First-principles data

r2SCAN gives a platinum-for-tin substitution (Pt(Sn)) in tetragonal rutile SnO2 (net spin 1 μB at charge +1 and 0 μB at charge 0) (remark: this method missed its lab check) a (+1/0) defect level above the top of the valence band of 0.34 eV and a (+1/0) defect level below the bottom of the conduction band of 1.44 eV.
G0W0@r2SCAN + r2SCAN relaxation energies predicts that interstitial gold (Au(i)) in Al7BN8 (space group Cm) (an ordered alloy) (remark: a lower state may be missing; spin-orbit coupling matters here, and is left out; less sure for a partly filled d or f shell; a charge may not be stable; the host's gap may be too narrow; not converged with the cell's size; not checked against measurements) has a (+2/+1) defect level above the top of the valence band of -0.01 eV and a (-1/-2) defect level above the top of the valence band of 4.99 eV.
HSE06 gives CH at the Se site of a free-standing CdI2-type (1T) ZrSe2 monolayer (remark: such values missed their lab check) a (+1/-1) defect level above the top of the valence band of 0.25 eV, a (+1/-1) defect level below the bottom of the conduction band of 0.95 eV and a position of the +1/-1 defect transition level relative to E_vac of -5.93 eV.
DD-RSH-CAM gives a fluorine-for-phosphorus substitution (F(P)) in ordered Ga0.25Al0.75P (space group P-43m) (an ordered alloy) (remark: a charge may not be stable) a (0/-2) defect level above the top of the valence band of 2.41 eV and a (0/-2) defect level below the bottom of the conduction band of 0.05 eV.
DD-RSH-CAM predicts that interstitial manganese (Mn(i)) in α-AlF3 (remark: a lower state may be missing; less sure for a partly filled d or f shell; an unsure finite-size correction; a charge may not be stable; the carriers may be the host's own; the host's gap may be too wide; the guest may have taken a host atom's site; this method missed its lab check) has a (+5/+4) defect level above the top of the valence band of 1.49 eV and a (+5/+4) defect level below the bottom of the conduction band of 14.04 eV.
HISS predicts that a rhodium-for-silicon substitution (Rh(Si)) in 3C-SiC (space group F-43m) (net spin 1 μB at charge 0 and 2 μB at charge -1) (remark: this method missed its lab check) has a (0/-1) defect level above the top of the valence band of 2.42 eV and a (0/-1) defect level below the bottom of the conduction band of 0.33 eV.
r2SCAN gives Si on B's site next to Si on B's site in cubic BAs (space group F-43m) (in its lowest form at each charge) (remark: the pair may not be bound; not checked against measurements) a (+2/+1) defect level above the top of the valence band of 1.06 eV, a shift per unit pressure of the (+2/+1) defect level measured from the valence band edge, ET − EV of -9 meV/GPa and a pressure dependence of the (+2/+1) level depth below EC, d(EC − ET)/dP of 2 meV/GPa.
HISS predicts that the aluminum–silicon complex (Al(Si)–Si(N)) in beta-Si3N4 (on the N site with 3 Si neighbours at a mean 1.73 Å, net spin 0 μB at charge 0 and 1 μB at charge -1, in a metastable form at charge -1) (remark: one charge is never the lowest (negative U); the pair isn't bound at some charges; this method missed its lab check) has a (0/-1) defect level above the top of the valence band of 4.82 eV and a (0/-1) defect level below the bottom of the conduction band of 1.80 eV.
r2SCAN predicts that the magnesium–hydrogen complex (Mg(Hf)–H(i)) in baddeleyite-type HfO2 (net spin 1 μB at charge -2 and 0 μB at charge -3, in a metastable form at charge -2) (remark: one charge is never the lowest (negative U); the pair isn't bound at some charges; this method missed its lab check) has a (-2/-3) defect level above the top of the valence band of 2.53 eV and a (-2/-3) defect level below the bottom of the conduction band of 2.06 eV.
r2SCAN predicts that the carbon–yttrium complex (C(Al)–Y(Al)) in α-Al2O3 (in its lowest form at each charge) (remark: not checked against measurements) has a (0/-1) defect level above the top of the valence band of 4.11 eV, a shift per unit pressure of the (0/-1) defect level measured from the valence band edge, ET − EV of 11 meV/GPa and a pressure dependence of the (0/-1) level depth below EC, d(EC − ET)/dP of 39 meV/GPa.
DD-r2SCAN predicts that the carbon–germanium complex (C(Si)–Ge(Si)) in alpha-quartz SiO2 (space group P3221) (net spin 0 μB at charge 0 and 1 μB at charge -1) (remark: one charge is never the lowest (negative U)) has a (0/-1) defect level above the top of the valence band of 8.66 eV and a (0/-1) defect level below the bottom of the conduction band of 1.93 eV.
DD-r2SCAN gives the magnesium–vacancy complex (Mg(Zn)–V(In)) in InGaZnO4 (space group P2/m) (with its cations ordered, on the In site with 6 O neighbours at a mean 2.19 Å, net spin 1 μB at charge 0 and 2 μB at charge -1, in a metastable form at charge 0) (remark: the same atoms are lower as another defect; may be a broken-symmetry spin state; the pair isn't bound at some charges) a (0/-1) defect level above the top of the valence band of 0.74 eV and a (0/-1) defect level below the bottom of the conduction band of 3.34 eV.